Computed values

At the PBE0@PBE level, AsNbO4 (space group Pnna, no. 52) shows a calculated band gap of 4.81 eV. According to LDA, Sc3Al2InN6 (space group P-1, no. 2) (ordered P-1 structure with 43% unlike-atom pairs) has a calculated band gap of 1.33 eV. According to PBE, RuCo4Si10 (space group Immm, no. 71) ((001) in-plane biaxial strain of +1.5%) has a calculated band gap of 0.00 eV. According to HSE06, In2SbI (space group P63mc) (+1% biaxial strain in the (0001) plane) has a calculated band gap of 0.93 eV. At the PBE level, Ba2NbZrO6 (space group P4/mmm, no. 123) (lattice parameters set to Pb2NbZrO6 values) shows a calculated band gap of 0.00 eV. At the r2SCAN+rVV10 level, PZT 50/50 (space group Pmm2, no. 25) ((010) in-plane biaxial strain of -2.4%) shows a calculated band gap of 2.71 eV. At the r²SCAN level, TaW3S8 (space group Pmm2, no. 25) ((010) in-plane biaxial strain of +2%) shows a calculated band gap of 0.00 eV. According to PBE, GaBP2 (space group P-4m2) has a calculated band gap of 0.37 eV.